First-principles data

[PBEsol + a Boltzmann size-effect model] YAu2 intermetallic (I4/mmm, No. 139), averaged over orientations, single crystal with fully diffuse surfaces (remark: not checked against measurements; its bulk resistivity comes from a calculation that missed its lab check): resistivity at 295 K for a film thickness of 5 nm = 24.6 micro-ohm cm, resistivity at 295 K for a film thickness of 10 nm = 17.7 micro-ohm cm, resistivity at 295 K for a film thickness of 20 nm = 13.9 micro-ohm cm, resistivity at 295 K for a film thickness of 50 nm = 11.6 micro-ohm cm
[transition-state theory on ωB97M-V//r²SCAN+rVV10] amorphous SiO2 with 4.1 OH per nm², reaction O-H* + O-Mg(C5H5)* → (O)2Mg* + CpH (later ligand exchange; following O-H* + MgCp2 → O-Mg(C5H5)* + CpH; the grafted Mg is bonded to one O and one OH of the surface), 1.45 nm² cell (remark: r2SCAN+rVV10 missed its lab check on barriers; one patch of a glass that a learned potential made; the products lie above the transition state): log10 of k in 1/s for the activated step at a temperature of 100 °C = 4.2, log10 of k in 1/s for the activated step at a temperature of 200 °C = 6.0, log10 of k in 1/s for the activated step at a temperature of 300 °C = 7.2, log10 of k in 1/s for the activated step at a temperature of 400 °C = 8.0
[r²SCAN] amorphous InGaZnO4 (cooled at 270 K/ps), In atom (neighbours O at 2.07, 2.09, 2.15, 2.26 and 2.27 Å; nearest metal Zn at 3.09 Å; 5.61 Å from the defect) at an O vacancy (charge +1; the missing O was bonded to 2 In and 1 Ga; nearest metals In at 2.0 Å, In at 2.1 Å, Ga at 2.3 Å, Ga at 3.5 Å and In at 3.8 Å) (remark: not checked against measurements; a learned potential made the glass; this method's Ga and In couplings were 30 to 70% too small in two measured radicals; the isotropic part lacks core polarization; this form is never the stable one in HSE06): isotropic hyperfine constant A_iso of ¹¹⁵In = 58.5 MHz, principal hyperfine parameter A_ii of ¹¹⁵In (smallest in magnitude) = 56.4 MHz, ¹¹⁵In hyperfine coupling tensor principal component (intermediate in magnitude) = 57.0 MHz, ¹¹⁵In A-tensor principal value (largest by absolute value) = 61.9 MHz
[r²SCAN] beta-trisilicon tetranitride (P6_3/m, No. 176), point defect Sb_Si: Bader charge of the Sb atom in charge state +1 = 2.61 e, Bader charge of the Sb atom in charge state -1 = 1.67 e, Bader charge of the Sb atom in charge state -2 = 1.12 e, Bader charge of the Sb atom in charge state -3 = 0.60 e